Calculated properties

Calculations on Mg_i diffusion in TiMg2O4 in P4_122, No. 91 (ion charge: 2, path: the easiest) with r2SCAN on a learned potential's paths yield a migration energy barrier of 0.25 eV. With DFT (r2SCAN), we obtain for La on Hf's site next to Zr on Hf's site in monoclinic HfO2 in P21/c an E(d = 4.54 Å) − E(nearest pair) for q = -1 (lowest found) of 0.01 eV. With DFT (r2SCAN), we obtain for a (100)-oriented Cd2GeP4 surface in Pnma, No. 62 (Cd2GeP2-terminated, with 2 P beneath) a direction-averaged surface stress (tensile positive) of 0.3 N/m. With r2SCAN+rVV10 with HSE06 band edges, we obtain for P_Se in CsAs2Se3 in Pnma, No. 62 (8d site (0.14, 0.01, 0.85)) a zero-phonon energy for electron capture at a centre of charge 0 of 1.21 eV, a dFC (electron capture, initial charge state 0) of 0.35 eV, a mean phonon energy Eph for capture of an electron by the 0 charge state of 18 meV, a Huang–Rhys factor S (lower bound, electron capture, q = 0) of 18.9, a classical barrier height Eb for radiationless electron capture at defect charge 0 of 0.53 eV and a peak photon energy emitted if electron capture by the 0 charge state is radiative of 0.86 eV. Calculations on a (001)-oriented RhRuSr2Si2 surface in P-4m2, No. 115 (Sr-terminated, with Si beneath) with DFT (r2SCAN) yield a shift of the outer Sr atoms toward the vacuum, relative to the slab midplane of 0.00 Å. With DFT (r2SCAN), we obtain for a neutral Si vacancy in FeSi2 in P4/mmm (Si-rich) an unrelaxed E_form of 2.19 eV. Calculations on electron self-trapping in Al4CO4 in Cmc2_1, No. 36 with DFT (r2SCAN) (remark: no self-trapped carrier was found) yield an energy gain upon self-trapping of 0.00 eV. Calculations on a self-trapped electron in Ba2MgGa2P4 in C2/m with DFT (r2SCAN) (remark: no self-trapped carrier was found) yield an energy gain upon self-trapping of 0.00 eV. With hybrid DFT (HSE06), we obtain for Cr migration by the interstitial mechanism in SiGe (ordered zinc-blende, charge +1, unpaired electrons: 5) an activation energy for 3D migration of 0.65 eV. With hybrid DFT (HSE06), we obtain for the (001) surface of MgCdSn2As4 in I-4 (ending in half a plane of As over CdSn, from the bulk band edges) an ionization energy of 5.37 eV. With r2SCAN with HSE06 band edges, we obtain for Cu_i in chalcopyrite AlCuS2 in I-42d, No. 122 (remark: further charges may be stable) a zero-phonon line energy E_ZPL for capture of a hole by the defect with charge -1 of 2.42 eV, a dFC (hole capture, initial charge state -1) of 0.51 eV, an average vibrational quantum for hole capture by a center of charge -1 of 34 meV, a lower bound on the Huang–Rhys factor S for hole capture in charge state -1 of 14.9, a classical barrier for nonradiative hole capture in charge state -1 of 1.78 eV and a vertical emission energy for radiative hole capture by the -1 state of 1.91 eV. Calculations on a (101)-oriented InPd2Hf2Sb surface in I-42d, No. 122 (terminated by a half layer of Pd, with HfSb beneath) with DFT (r2SCAN) yield a direction-averaged surface stress (tensile positive) of 1.3 N/m. Calculations on Li_Sr in Ca3SrGe2 in Pmc2_1, No. 26 with hybrid DFT (HSE06) yield an acceptor ionization energy (0/1-) of 0.01 eV and a transition level ε(0/1-) measured down from the CBM of 0.81 eV. With r2SCAN+rVV10, we obtain for a (110)-oriented Al4InSb5 surface in Imm2, No. 44 (terminated by a half layer of In, with Sb beneath) a surface energy of 0.85 J/m². With DFT (r2SCAN), we obtain for the (001) surface of Ta4WMn in P4/mmm (ending in half a plane of Mn over Ta) a direction-averaged surface stress (tensile positive) of 0.5 N/m. With r2SCAN+rVV10 with HSE06 band edges, we obtain for Vac_I in ScI3 in R-3, No. 148 (growth conditions most conducive to defect formation) a ΔEf(q = +1) with the Fermi energy at the VBM of -1.21 eV, a ΔEf(q = 0) with the Fermi energy at the VBM of 1.09 eV and a ΔEf(q = -1) with the Fermi energy at the VBM of 3.73 eV.